DFT results

Calculations on MnV3(OH)12 (space group P1, no. 1) with r²SCAN+U+rVV10 yield a magnetic moment per atom of 0.36 μB/atom.
Calculations on V11Ga5 (space group I422) with PBE yield an E_form of -0.11 eV atom⁻¹.
Calculations on K2Ag(CN)2 (space group I4/mmm, no. 139) with r2SCAN yield a magnetic moment per atom of 0.00 μB/atom.
With r2SCAN, we obtain for Fe2P2O7 (space group P-1, no. 2) an E_form of -2.06 eV atom⁻¹.
With r2SCAN, we obtain for U3Ir2Si4 (space group C2/m, no. 12) a calculated density of 11.80 g/cc, an energy relative to competing phases of 35 meV atom⁻¹, an atomization energy per atom of 6.18 eV atom⁻¹ and a density of states at the Fermi level of 0.55 per eV per atom.
Calculations on NbMoN2 (space group P63/mmc) with PBE yield an E_form of -0.74 eV atom⁻¹.
Calculations on Ta2Nb2SiTe4 (space group C2/m, no. 12) (spin polarization neglected) with r²SCAN+rVV10 yield an E_form of -0.64 eV atom⁻¹.
With HSEsol, we obtain for Ag3Mg8Al3S14 (space group C2/m) a V/N of 17.1 Å³/atom.
With PBE, we obtain for SrLa4As2Te (space group I4/mcm, no. 140) an E_form of -1.07 eV atom⁻¹.
Calculations on UAuSi (space group P-6m2, no. 187) with PBE yield a calculated density of 12.39 g/cc, an energy relative to competing phases of 101 meV atom⁻¹, an atomization energy per atom of 4.87 eV atom⁻¹ and a density of states at the Fermi level of 1.90 per eV per atom.
Calculations on Rb3Cu2Ti2Cl13 (space group Pmm2, no. 25) with r²SCAN+rVV10 yield a V/N of 24.8 Å³/atom.
With HSE06, we obtain for Al2PbAs2S (space group R3m, no. 160) a computed E_g^dir of 1.96 eV.
With r²SCAN+rVV10, we obtain for tetragonal CsAuCl3 perovskite (space group I4/mmm, no. 139) a computed E_g^dir of 0.60 eV.
With r2SCAN, we obtain for CaGd2TlN (space group P4/mmm, no. 123) a magnetic moment per atom of 0.00 μB/atom.
With r²SCAN+rVV10, we obtain for PaRhP (space group P6_3/mmc, no. 194) a computed electronic band gap of 0.00 eV.
With PBE, we obtain for LaZnGe (space group P6_3/mmc, no. 194) a magnetic moment per atom of 0.00 μB/atom.
With r²SCAN+U+rVV10, we obtain for WTcCl6 (space group C2) an E_form of -0.97 eV atom⁻¹.
With HSE06, we obtain for KN3 (space group R-3m, no. 166) a computed E_g^dir of 5.70 eV.
Calculations on MnIrP (space group P4/nmm) with r2SCAN yield a V/N of 14.5 Å³/atom.
Calculations on KCaBiI6 (space group C2, no. 5) with vdW-DF-cx yield a V/N of 45.7 Å³/atom.
With PBE, we obtain for chalcopyrite CuAlS2 (space group I-42d, no. 122) an elastic shear modulus of 35 GPa and a Young's modulus E of 93 GPa.
Calculations on BeAlO(BO3) (space group P2_1, no. 4) with HSE06 yield a computed electronic band gap of 6.41 eV.
Calculations on CuZnO(PO4) (space group C2/m, no. 12) with r2SCAN yield a V/N of 11.7 Å³/atom.
With r2SCAN, we obtain for B19′ ZrCu a magnetic moment per atom of 0.00 μB/atom.
Calculations on CsRh4Zn2P2 (space group P4/mmm, no. 123) (compare: mixture) with BEEF-vdW yield a DFT formation energy E_form (BEEF-vdW) of -0.558 eV atom⁻¹, a σ(ΔE_f) over the BEEF-vdW ensemble of 0.055 eV atom⁻¹, an ensemble spread of the energy of decomposition into competing phases of 16 meV atom⁻¹ and an ensemble probability of stability against decomposition into its competing phases of 3 %.
With r²SCAN+rVV10, we obtain for Bi7O6S2F5 (space group Cm, no. 8) an E_form of -1.69 eV atom⁻¹.
Calculations on ThFeNi2Pt2 (space group Amm2, no. 38) with r2SCAN yield a calculated density of 13.80 g/cc, an energy relative to competing phases of 132 meV atom⁻¹, an atomization energy per atom of 5.80 eV atom⁻¹ and a density of states at the Fermi level of 0.72 per eV per atom.
Calculations on Ni2FeCl7 (space group P1, no. 1) with r²SCAN+rVV10 yield a computed E_g^dir of 0.66 eV.
With PBE, we obtain for KLaGeSe4 (space group P2_1, no. 4) an E_form of -1.20 eV atom⁻¹.
Calculations on PdSn3 (space group Cmce, no. 64) with r2SCAN yield a calculated density of 8.36 g/cc, an energy relative to competing phases of 50 meV atom⁻¹, an atomization energy per atom of 3.67 eV atom⁻¹ and a density of states at the Fermi level of 0.38 per eV per atom.
Calculations on GdV2Ru4Si2 (space group P4/nmm, no. 129) with r2SCAN yield a computed electronic band gap of 0.00 eV.
With G₀W₀@r²SCAN, we obtain for scheelite-type SrMoO4 a computed difference between the direct and fundamental G0W0 band gaps without excitonic effects of 0.00 eV.